DFT results

Q: What does HSE06 give for Mgᵢ in diamond cubic Si (Fd3̄m) (charge +1, spin 1/2, about Td symmetry, nucleus: Si with 4 Si at 2.36 to 2.43 Å and 1 Mg at 2.78 Å, 2.78 Å from the atom with the most spin, mean of 6 alike) (remark: probably depends on the cell's size; sensitive to the k-mesh; rough, as it's sensitive to the k-mesh; the isotropic part lacks core polarization)?
A: The Si-29 contact hyperfine constant is -14.8 MHz and the anisotropic HF interaction constant b for ²⁹Si (defined by A∥ = a + 2b) is 0.26 MHz.

Q: What does DD-PBE0 on HSE06 geometries give for Moᵢ in 4H-SiC (P6₃mc) (4H polytype, charge +2, spin 1, about Cs symmetry, nucleus: Si with 4 C at 1.88 to 1.89 Å, 3.66 Å from the atom with the most spin, mean of 2 alike) (remark: the ground state is unsure; the isotropic part lacks core polarization)?
A: The Si-29 contact hyperfine constant is -5.04 MHz and the anisotropic HF interaction constant b for ²⁹Si (defined by A∥ = a + 2b) is -0.76 MHz.